Calculations on the reaction Rh(acac)(cod)* → Rh(acac)* + cod* on Rh(211) precovered with 4.5 Si per nm² (1.78 nm² cell, acac: acetylacetonate, cod: 1,5-cyclooctadiene) with harmonic transition-state theory on RPBE//rev-vdW-DF2 (remark: DFT didn't follow the whole path; may be too fast, as any rise to the separated fragments isn't counted) yield a log10 of the forward rate constant in s⁻¹ (200 °C) of -0.4, a log10 of the forward rate constant in s⁻¹ (300 °C) of 2.2, a log10 of the forward rate constant in s⁻¹ (400 °C) of 4.0 and a log10 of the reaction probability per collision from the gas (300 °C) of -16.4.
With harmonic transition-state theory on optB88-vdW//rev-vdW-DF2, we obtain for the reaction NiCp(NO)* → Ni(cyclo[CCHCHCHCH])(NO)* + H* on Ni-terminated δ-Ni2Si(100) (axes b < a < c) precovered with 15.3 Si per nm² (slab cell with a surface area of 1.05 nm²) (remark: the same calculation in rev-vdW-DF2 missed its lab check on clean surfaces' barriers; a lower path, on which other bonds change too, may exist) a log10 of the forward rate constant in s⁻¹ (200 °C) of -11.2, a log10 of the forward rate constant in s⁻¹ (300 °C) of -7.1, a log10 of the forward rate constant in s⁻¹ (400 °C) of -4.1 and a log10 of the reaction probability per collision from the gas (300 °C) of -1.3.
With harmonic transition-state theory on RPBE//rev-vdW-DF2, we obtain for the step Al(N,N'-dimethylacetamidinate)(C2H5)* → Al(C2H5)* + N,N'-dimethylacetamidinate* on Al-terminated NiAl(100) (Me-amd: N,N'-dimethylacetamidinate) a log10 of the forward rate constant in s⁻¹ (200 °C) of 8.1, a log10 of the forward rate constant in s⁻¹ (300 °C) of 9.1, a log10 of the forward rate constant in s⁻¹ (400 °C) of 9.9 and a log10 of the backward rate constant in s⁻¹ (300 °C, per site at unit coverages) of 4.3.
With harmonic transition-state theory on RPBE//rev-vdW-DF2, we obtain for the reaction Ru(C6H6)(chd)* → Ru(C6H6)* + chd* on Al-terminated RuAl(100) precovered with 1.2 chd per nm² (1.61 nm² cell, chd: 1,3-cyclohexadiene) (remark: no saddle, and the path may rise further; may be too fast, as any rise to the separated fragments isn't counted; the reactant is unbound in this method, so this means little) a log10 of the forward rate constant in s⁻¹ (200 °C) of -28.8, a log10 of the forward rate constant in s⁻¹ (300 °C) of -21.7 and a log10 of the forward rate constant in s⁻¹ (400 °C) of -16.6.
Calculations on the surface step SiH3N(CH3)2* → N(CH3)2* + SiH3* on Si-terminated tetragonal WSi2(112) with a preadsorbed Si coverage of 14.5 nm⁻² (slab cell with a surface area of 1.24 nm²) with harmonic transition-state theory on optB88-vdW//rev-vdW-DF2 (remark: the same calculation in rev-vdW-DF2 missed its lab check on clean surfaces' barriers; the search may have missed a lower arrangement of the layer; may be too fast, as any rise to the separated fragments isn't counted) yield a log10 of the forward rate constant in s⁻¹ (200 °C) of 7.3, a log10 of the forward rate constant in s⁻¹ (300 °C) of 8.3, a log10 of the forward rate constant in s⁻¹ (400 °C) of 8.9 and a log10 of the reaction probability per collision from the gas (300 °C) of -0.3.
Calculations on the reaction NiCp(NO)* → Ni(cyclo[CCHCHCHCH])(NO)* + H* on Ni/Si-terminated NiSi(010) (axes b < a < c) with harmonic transition-state theory on optB88-vdW//rev-vdW-DF2 (remark: the same calculation in rev-vdW-DF2 missed its lab check on barriers) yield a log10 of the forward rate constant in s⁻¹ (200 °C) of -1.1, a log10 of the forward rate constant in s⁻¹ (300 °C) of 1.3, a log10 of the forward rate constant in s⁻¹ (400 °C) of 3.0 and a log10 of the reaction probability per collision from the gas (300 °C) of 0.0.
Calculations on the elementary step cyclo[C(CH3)(SiCl)CHCHCHCH]* → (MeCp)* + SiCl* on Si-terminated (210) HfSi in the b < c < a axis convention with harmonic transition-state theory on optB88-vdW//rev-vdW-DF2 (remark: the same calculation in rev-vdW-DF2 missed its lab check on barriers; a lower path, on which other bonds change too, may exist) yield a log10 of the forward rate constant in s⁻¹ (200 °C) of 6.6, a log10 of the forward rate constant in s⁻¹ (300 °C) of 7.8, a log10 of the forward rate constant in s⁻¹ (400 °C) of 8.6 and a log10 of the backward rate constant in s⁻¹ (300 °C, per site at unit coverages) of 4.3.
Calculations on SiH4* dissociation into SiH3* + H* on the Ru(10-15) surface at an acac coverage of 1.8 nm⁻² (1.69 nm² cell, acac: acetylacetonate) with harmonic transition-state theory on RPBE//rev-vdW-DF2 (remark: an adsorbed state may be short-lived; it may split as it lands) yield a log10 of the forward rate constant in s⁻¹ (200 °C) of 12.9, a log10 of the forward rate constant in s⁻¹ (300 °C) of 12.9 and a log10 of the forward rate constant in s⁻¹ (400 °C) of 12.9.
With harmonic transition-state theory on RPBE//rev-vdW-DF2, we obtain for SiCl3* → SiCl2* + Cl* on Ru/Si-terminated CsCl-type RuSi(110) with 14.4 Si/nm² preadsorbed (slab cell with a surface area of 0.97 nm²) a log10 of the forward rate constant in s⁻¹ (200 °C) of 3.5, a log10 of the forward rate constant in s⁻¹ (300 °C) of 5.1 and a log10 of the forward rate constant in s⁻¹ (400 °C) of 6.2.
With harmonic transition-state theory on optB88-vdW//rev-vdW-DF2, we obtain for hydrogen loss from adsorbed cyclo[CH2CH2CHCHCH2CHCHCH] forming cyclo[CH2CHCHCH2CHCHCHCH]* and H* on Al/Cu-terminated θ-CuAl2(101) (remark: the same calculation in rev-vdW-DF2 missed its lab check on barriers) a log10 of the forward rate constant in s⁻¹ (200 °C) of 3.0, a log10 of the forward rate constant in s⁻¹ (300 °C) of 4.8 and a log10 of the forward rate constant in s⁻¹ (400 °C) of 6.1.
Calculations on the reaction Ir(CH2CHCHCH2)(Cp)* → Ir(CH2CHCHCH2)* + (Cp)* on Ir(100) with harmonic transition-state theory on optB88-vdW//rev-vdW-DF2 (remark: the same calculation in rev-vdW-DF2 missed its lab check on barriers; no saddle was found on the path) yield a log10 of the forward rate constant in s⁻¹ (200 °C) of 10.4, a log10 of the forward rate constant in s⁻¹ (300 °C) of 10.9, a log10 of the forward rate constant in s⁻¹ (400 °C) of 11.3, a log10 of the backward rate constant in s⁻¹ (300 °C, per site at unit coverages) of -26.3 and a log10 of the reaction probability per collision from the gas (300 °C) of 0.0.
Calculations on the elementary step *C2H5 → *C2H4 + *H on tetragonal-phase MoSi2(110) with mixed Mo/Si termination with harmonic transition-state theory on RPBE//rev-vdW-DF2 yield a log10 of the forward rate constant in s⁻¹ (200 °C) of 5.6, a log10 of the forward rate constant in s⁻¹ (300 °C) of 6.9, a log10 of the forward rate constant in s⁻¹ (400 °C) of 7.7 and a log10 of the backward rate constant in s⁻¹ (300 °C, per site at unit coverages) of 7.8.
With harmonic transition-state theory on RPBE//rev-vdW-DF2, we obtain for the reaction TaF5* → TaF4* + F* on Al-terminated Al3Ta(110) precovered with 17.2 H per nm² (1.4 nm² cell) (remark: the surface itself rearranges; the search may have missed a lower arrangement of the layer; may include a further rebuilding of the surface; may be too fast, as any rise to the separated fragments isn't counted) a log10 of the forward rate constant in s⁻¹ (200 °C) of 5.0, a log10 of the forward rate constant in s⁻¹ (300 °C) of 6.2 and a log10 of the forward rate constant in s⁻¹ (400 °C) of 7.1.
Calculations on the reaction Ti(N(CH3)2)4* + H* → Ti(N(CH3)2)3* + HN(CH3)2* on Si/Ti-terminated Ti5Si3(0001) with harmonic transition-state theory on rev-vdW-DF2 (remark: this method missed its lab check on barriers; the program warned about an electronic state; an H atom lies under the surface at this top, so a lower path may exist; a much lower path may exist; only an estimate, as no saddle converged) yield a log10 of the forward rate constant in s⁻¹ (200 °C, per site at unit coverages) of -5.1, a log10 of the forward rate constant in s⁻¹ (300 °C, per site at unit coverages) of -1.9, a log10 of the forward rate constant in s⁻¹ (400 °C, per site at unit coverages) of 0.5 and a log10 of the backward rate constant in s⁻¹ (300 °C, per site at unit coverages) of 1.7.
Calculations on the reaction CH3Br* → CH3* + Br* on W(110) with harmonic transition-state theory on RPBE//rev-vdW-DF2 yield a log10 of the forward rate constant in s⁻¹ (200 °C) of 10.2, a log10 of the forward rate constant in s⁻¹ (300 °C) of 10.7, a log10 of the forward rate constant in s⁻¹ (400 °C) of 11.1, a log10 of the backward rate constant in s⁻¹ (300 °C, per site at unit coverages) of -7.0 and a log10 of the reaction probability per collision from the gas (300 °C) of -3.3.
Calculations on the reaction AlH3(N(CH3)3)* → AlH2(N(CH3)3)* + H* on Al-terminated γ-TiAl(110) precovered with 6.6 I per nm² (slab cell with a surface area of 1.37 nm²) with harmonic transition-state theory on rev-vdW-DF2 (remark: this method missed its lab check on clean surfaces' barriers; the layer rearranges into a higher form than its reference, and a lower one may exist; it may split as it lands; the surface itself rearranges; may include a further rebuilding of the surface; no saddle was found on the path; may be too fast, as any rise to the separated fragments isn't counted) yield a log10 of the forward rate constant in s⁻¹ (200 °C) of 12.2, a log10 of the forward rate constant in s⁻¹ (300 °C) of 12.3 and a log10 of the forward rate constant in s⁻¹ (400 °C) of 12.5.
Calculations on the reaction AlH(CH3)2* → Al(CH3)2* + H* on Al/Sc-terminated Al3Sc(111) precovered with 2.5 acac per nm² (2.03 nm² cell, acac: acetylacetonate) with harmonic transition-state theory on RPBE//rev-vdW-DF2 (remark: the layer rearranges into a higher form than its reference, and a lower one may exist) yield a log10 of the forward rate constant in s⁻¹ (200 °C) of 13.0, a log10 of the forward rate constant in s⁻¹ (300 °C) of 13.1, a log10 of the forward rate constant in s⁻¹ (400 °C) of 13.1, a log10 of the backward rate constant in s⁻¹ (300 °C, per site at unit coverages) of 8.0 and a log10 of the reaction probability per collision from the gas (300 °C, if the layer doesn't block it) of -0.3.
With harmonic transition-state theory on rev-vdW-DF2, we obtain for the reaction Hf(Cp)* + H* → Hf* + CpH* on Hf/N-terminated HfN(100) (remark: this method missed its lab check on barriers; a lower minimum lies just before the saddle; only an estimate, as no saddle converged) a log10 of the forward rate constant in s⁻¹ (200 °C, per site at unit coverages) of -10.4, a log10 of the forward rate constant in s⁻¹ (300 °C, per site at unit coverages) of -6.3 and a log10 of the forward rate constant in s⁻¹ (400 °C, per site at unit coverages) of -3.5.
With harmonic transition-state theory on optB88-vdW//rev-vdW-DF2, we obtain for SiH2Cl2* ⟶ SiHCl2* + H* on a 8.9 nm⁻² Cl-precovered, Si-terminated IrSi(011) surface (b < a < c) (slab cell with a surface area of 1.57 nm²) (remark: the same calculation in rev-vdW-DF2 missed its lab check on clean surfaces' barriers) a log10 of the forward rate constant in s⁻¹ (200 °C) of -0.6, a log10 of the forward rate constant in s⁻¹ (300 °C) of 1.4, a log10 of the forward rate constant in s⁻¹ (400 °C) of 2.9 and a log10 of the reaction probability per collision from the gas (300 °C, if the layer doesn't block it) of -11.1.
With harmonic transition-state theory on RPBE//rev-vdW-DF2, we obtain for the reaction Al(CH3)2(Cp)* → Al(CH3)(Cp)* + CH3* on Al-terminated Ni2Al3(10-11) (remark: an adsorbate's ring lies on the surface, and has nearly left its metal) a log10 of the forward rate constant in s⁻¹ (200 °C) of 11.9, a log10 of the forward rate constant in s⁻¹ (300 °C) of 12.4 and a log10 of the forward rate constant in s⁻¹ (400 °C) of 12.8.
With harmonic transition-state theory on rev-vdW-DF2, we obtain for the splitting of adsorbed Si2Cl6 into adsorbed SiCl2SiCl3 and one chlorine adatom on Si-terminated CoSi2(111) with silicon predeposited at an areal density of 16.1 atoms/nm² (slab cell with a surface area of 1.12 nm²) (remark: this method missed its lab check on clean surfaces' barriers; may be too fast, as any rise to the separated fragments isn't counted) a log10 of the forward rate constant in s⁻¹ (200 °C) of 4.5, a log10 of the forward rate constant in s⁻¹ (300 °C) of 5.9, a log10 of the forward rate constant in s⁻¹ (400 °C) of 6.8 and a log10 of the reaction probability per collision from the gas (300 °C) of -7.4.
With harmonic transition-state theory on optB88-vdW//rev-vdW-DF2, we obtain for MoO2Br2* → MoOBr2* + O* on Mo(321) already carrying 12.6 × 10¹⁴ NH/cm² (slab cell with a surface area of 1.11 nm²) (remark: the same calculation in rev-vdW-DF2 missed its lab check on clean surfaces' barriers; it may split as it lands; a ligand has nearly left the adsorbed molecule; the barrier may be far too high, as the top wasn't joined to the reactant; no saddle, as the path falls straight to the products; may be too fast, as any rise to the separated fragments isn't counted) a log10 of the forward rate constant in s⁻¹ (200 °C) of 5.7, a log10 of the forward rate constant in s⁻¹ (300 °C) of 6.8 and a log10 of the forward rate constant in s⁻¹ (400 °C) of 7.6.
Calculations on the reaction Pt(PF3)* → Pt* + PF3* on Pt(111) with harmonic transition-state theory on optB88-vdW//rev-vdW-DF2 (remark: the same calculation in rev-vdW-DF2 missed its lab check on barriers) yield a log10 of the forward rate constant in s⁻¹ (200 °C) of 6.4, a log10 of the forward rate constant in s⁻¹ (300 °C) of 7.5, a log10 of the forward rate constant in s⁻¹ (400 °C) of 8.2 and a log10 of the backward rate constant in s⁻¹ (300 °C, per site at unit coverages) of 10.1.
With harmonic transition-state theory on r²SCAN+rVV10//rev-vdW-DF2, we obtain for the reaction MoHCp2* → MoH(Cp)* + (Cp)* on Mo/N-terminated β-Mo2N(001) (remark: the same calculation in rev-vdW-DF2 missed its lab check on barriers; an adsorbate's ring lies on the surface, and has nearly left its metal; no saddle, as the path falls straight to the products) a log10 of the forward rate constant in s⁻¹ (200 °C) of 12.6, a log10 of the forward rate constant in s⁻¹ (300 °C) of 12.6 and a log10 of the forward rate constant in s⁻¹ (400 °C) of 12.7.
With harmonic transition-state theory on rev-vdW-DF2, we obtain for SiCl4* → SiCl3* + Cl* on NbSi2(10-12), Si-terminated, 6.5 CH3 nm⁻² precoverage (slab cell with a surface area of 1.53 nm²) (remark: this method missed its lab check on clean surfaces' barriers; the surface itself rearranges; the barrier may be too high, as the path starts above the reactants' lowest state; may include a further rebuilding of the surface; the barrier may be too low, as DFT didn't follow the whole path; may be too fast, as any rise to the separated fragments isn't counted) a log10 of the forward rate constant in s⁻¹ (200 °C) of -1.7, a log10 of the forward rate constant in s⁻¹ (300 °C) of 0.9 and a log10 of the forward rate constant in s⁻¹ (400 °C) of 2.8.
Calculations on the reaction NiCp(NO)* → Ni(Cp)* + NO* on Si-terminated NiSi2(111) precovered with 7.8 Cl per nm² (1.15 nm² cell) with harmonic transition-state theory on optB88-vdW//rev-vdW-DF2 (remark: the same calculation in rev-vdW-DF2 missed its lab check on clean surfaces' barriers; an adsorbed state may be short-lived; the surface itself rearranges; the layer rearranges into a higher form than its reference, and a lower one may exist; only an estimate, as no saddle converged; may be too fast, as any rise to the separated fragments isn't counted) yield a log10 of the forward rate constant in s⁻¹ (200 °C) of 1.6, a log10 of the forward rate constant in s⁻¹ (300 °C) of 3.1 and a log10 of the forward rate constant in s⁻¹ (400 °C) of 4.1.
With harmonic transition-state theory on optB88-vdW//rev-vdW-DF2, we obtain for the fragmentation of Si(CH3)3(OC(CH3)(CHC(CH3)(O))) adsorbed on Co(0001) into the surface species Si(CH3)3 and 2,4-pentanedionate (acac: acetylacetonate) (remark: the same calculation in rev-vdW-DF2 missed its lab check on barriers) a log10 of the forward rate constant in s⁻¹ (200 °C) of 0.2, a log10 of the forward rate constant in s⁻¹ (300 °C) of 2.2, a log10 of the forward rate constant in s⁻¹ (400 °C) of 3.7, a log10 of the backward rate constant in s⁻¹ (300 °C, per site at unit coverages) of 3.0 and a log10 of the reaction probability per collision from the gas (300 °C) of -1.3.
Calculations on dissociation of adsorbed CH3C(CH)CH2 into adsorbed CH3CCH2 and CH on Al/Cu-terminated η2-CuAl(001) (axis setting b < c < a) with harmonic transition-state theory on r²SCAN+rVV10//rev-vdW-DF2 (remark: the same calculation in rev-vdW-DF2 missed its lab check on barriers) yield a log10 of the forward rate constant in s⁻¹ (200 °C) of -11.5, a log10 of the forward rate constant in s⁻¹ (300 °C) of -7.3, a log10 of the forward rate constant in s⁻¹ (400 °C) of -4.4 and a log10 of the backward rate constant in s⁻¹ (300 °C, per site at unit coverages) of -1.4.
Calculations on SiH3Cl(ads) → SiH2Cl(ads) + H(ads) on Me-amd-precovered (3.2 nm⁻²) Co/Si-terminated CoSi(100) (1.56 nm² cell, Me-amd: N,N'-dimethylacetamidinate) with harmonic transition-state theory on rev-vdW-DF2 (remark: this method missed its lab check on clean surfaces' barriers; the surface itself rearranges; the layer rearranges into a higher form than its reference, and a lower one may exist; it may split as it lands; the layer has a lower arrangement that the search missed) yield a log10 of the forward rate constant in s⁻¹ (200 °C) of 11.7, a log10 of the forward rate constant in s⁻¹ (300 °C) of 12.0 and a log10 of the forward rate constant in s⁻¹ (400 °C) of 12.3.
Calculations on Cp–SiCl bond breaking, cyclo[CH(SiCl)CHCHCHCH]* → (Cp)* + SiCl*, on Sc/Si-terminated ScSi (010) (lattice parameters c < a < b) with harmonic transition-state theory on optB88-vdW//rev-vdW-DF2 (remark: the same calculation in rev-vdW-DF2 missed its lab check on barriers; the path may rise further; only an estimate, as no saddle converged) yield a log10 of the forward rate constant in s⁻¹ (200 °C) of 10.7, a log10 of the forward rate constant in s⁻¹ (300 °C) of 10.9 and a log10 of the forward rate constant in s⁻¹ (400 °C) of 10.9.